Mg6STe3Se2 (space group C2/m) by DFT (r2SCAN) -> volume 22.9 Å3/atom
TaMo7 (space group R-3m, rhombohedral) by EAM (force field) -> volume 15.9 Å3/atom
PtZn5Co3 (space group Imm2) by PBEsol+DMFT -> max. long-lived d moment (PM state) 0.678 μB, largest unscreened (instantaneous) d-shell local moment 1.459 μB, quasiparticle mass enhancement factor m*/mb 2.260
LaOH (space group R-3m, rhombohedral), neutral Li in an interstitial position, 24-atom simulation cell, with respect to the elemental phases by PBEsol+D3 (remark: doubtful: it includes the strain energy of another functional's geometry) -> defect formation energy 0.45 eV
Y4ScS4 (space group I4/m, tetragonal) by DFT (LDA) -> density of electronic states g(E) within roughly 0.2 eV on either side of the Fermi level 0.634 states/eV per atom
La5Ga2(001) (space group C2/c, monoclinic), 13.0 Å thin film by hybrid DFT (HSE06) -> calculated E_gap 0.00 eV
MnZn2WO6 (space group R3, rhombohedral), neutral F in an interstitial position, 40-atom simulation cell, with respect to the elemental phases by WC (remark: not the ground state; doubtful: it includes the strain energy of another functional's geometry) -> defect formation energy -1.60 eV
VB3 (space group C2/m, monoclinic), neutral B vacancy defect (7-fold site), periodic cell with 24 atoms by DFT (r2SCAN) -> density of electronic states g(E) within roughly 0.4 eV on either side of the Fermi level 0.272 states/eV per atom